Calculated properties

We ran HSE06 on orthorhombic LiSi2P3 in Imm2, no. 44 (under +0.75% shear between [001] and [100]) and found that its calculated band gap is 0.77 eV. When trigonal ZrV2S4Se2 in P-3m1, no. 164 (under biaxial strain of -1.5% in the (0001) plane) is calculated with r2SCAN+rVV10, the net magnetization is 0.23 Bohr magnetons per atom. We ran LDA on trigonal SrSnWO6 in P312, no. 149 and found that its average electron effective mass is 0.66 m₀. When orthorhombic CaPbHf2O6 in Imm2, no. 44 is calculated with r²SCAN (remark: doubtful), the average electron effective mass is 0.53 m₀. We ran MACE-MPA-0 (machine-learned potential) on tetragonal Pb4Zr3O10 in I4/mmm, no. 139 (using the Ba4Zr3O10 cell parameters) and found that its lowest optical phonon frequency at Γ (imaginary shown as negative) is -122.6 1/cm. When trigonal Pt3S2Se2Te2 in P3m1, no. 156 is calculated with rev-vdW-DF2, the formation energy per atom is -0.38 eV/atom. As measured, unstrained MgTe (zincblende, F-43m) has a band gap of 3.4 eV (direct, low temperature). We ran HSE06 on NiAs-type MgTe in P63/mmc (+1.5% shear strain between [1-100] and [11-20]) and found that its calculated lowest direct band-gap energy E_dir is 2.700 eV. When tetragonal Ni2AuGa in P4/mmm, no. 123 (under biaxial strain of -1.2% in the (001) plane) is calculated with r2SCAN-L, the density of states within about 0.2 eV of the Fermi energy is 0.480 states/eV per atom, the avg. Fermi velocity vF is 2.056 10⁵ m/s, the strain-induced change in total energy is 2.025 meV/atom and the mean in-plane stress σ∥ (positive = tensile) is -2.219 GPa. We ran B3LYP on trigonal Mg2STe in P3m1, no. 156 and found that its calculated band gap is 2.82 eV. We ran EV93 on tetragonal SrSc2S4 in I422, no. 97 and found that its average ε∞ is 4.944, its orientationally averaged refractive index in the long-wavelength limit is 2.223 and its extraordinary minus ordinary refractive index is 0.247. When monoclinic Ga3AlN3As in Pm, no. 6 (under biaxial strain of +1.2% in the (001) plane) is calculated with PBEsol (remark: without LO-TO splitting), the ω_max(Γ) is 600 1/cm. When cubic ScPdP in F-43m, no. 216 is calculated with v2-sregTM, the calculated lowest direct band-gap energy E_dir is 1.104 eV. We ran r²SCAN on TlBiO4 in Cmmm (remark: doubtful: the cells may differ in a second way, such as a distortion that only some of them made, so their differences needn't come from the stated change) and found that its volume per atom is 14.3 A^3/atom. Experimentally, YAlO3 (Pnma) has a density of 5.35 g/cm³ (perovskite, from unit-cell volume) and a = 3.68 Å (perovskite, cubic or pseudocubic cell, on the paper's own axes). We ran HSE06 on YAP (yttrium orthoaluminate) and found that its D_calc is 5.373 g/cm^3, its average distance from each atom to its closest neighbor is 1.970 angstrom, its unit cell dimension a is 5.328 angstrom, its unit cell dimension b is 7.360 angstrom, its lattice parameter c is 5.166 angstrom and its mean nearest-neighbour (NN) distance of aluminum for a coordination number of 6 is 1.908 angstrom. We ran N12 on trigonal HfZr2NbN4 in P3m1, no. 156 and found that its formation energy per atom is -1.49 eV/atom. When tetragonal Ca2OTe in P4/nmm, no. 129 is calculated with r2SCAN-L, the calculated band gap is 2.15 eV. We ran PET-MAD-S 1.6+D3(BJ) (machine-learned potential) on monoclinic K2RbSc3Se6 in Cm, no. 8 and found that its Hill shear modulus is 28.31 GPa, its E_VRH is 69.63 GPa, its Hill-averaged Poisson ratio is 0.230, its longitudinal acoustic velocity (polycrystalline average) is 4.453 km s⁻¹, its shear sound speed (polycrystalline) is 2.637 km s⁻¹ and its elastic Debye temperature θD is 292.6 K. When CdAl2Te4 in P-42m (on the lattice of ZnAl2Te4) is calculated with r²SCAN, the calculated band gap is 1.87 eV. We ran MACE-MPA-0 (machine-learned potential) on Mg2Hg5S7 in R3m and found that its formation energy per atom is -0.49 eV/atom. We ran BEEF-vdW on tetragonal K2CdSiSe4 in I-42m, no. 121 and found that its average electron effective mass is 0.26 m₀. We ran HSE12 on orthorhombic W3Zn2CdGe6 in Fmmm, no. 69 and found that its calculated band gap is 0.00 eV. We ran r²SCAN on tetragonal Al5P2Sb3 in I-4m2, no. 119 and found that its average electron effective mass is 0.25 m₀. We ran HSE06 on irarsite (IrAsS) in P2_13, no. 198 and found that its calculated band gap is 2.48 eV. In experiments on BaS (rock salt, Fm-3m), the band gap is 3.8 eV. We ran evGW0@PBEsol on rhombohedral BaS (barium sulfide) in R3m, no. 160 and found that its calculated band gap is 3.60 eV.